Computed values

With rev-vdW-DF2, we obtain for the band of the Si-O stretch of OH bonded to Si (mixed with the bend of OH bonded to Si; motion of the slab's own bonds; the lower in wavenumber of 2 such; 3 modes per cell) at the reacting site before the step O-SiMe3* + [AlMe2(OiPr)]2 → O-Al2Me3(OiPr)2* + SiMe4 (earlier: SiMe3(NMe2) binds at O-H and loses NMe2 as HNMe2) on α-cristobalite SiO2(101) with 4.9 single silanols per nm² (1.6 nm² cell) (remark: such values missed their lab check in r2SCAN+rVV10) an intensity-weighted centroid of the harmonic frequencies of 886 cm⁻¹.